Vashishta (force field) predicts that 2H-SiC (P63mc) (+1.5% biaxial strain in the (0001) plane, other dimensions held) has a lowest optical phonon at the zone centre (negative if imaginary) of 265.6 cm⁻¹.